Zn6SiGe2O12 (P1) / AM05+U (remark: doubtful: it includes the strain energy of another functional's geometry) / enthalpy of mixing ΔH_mix from the R-3 end members Zn2SiO4 and Zn2GeO4 4.100 meV atom⁻¹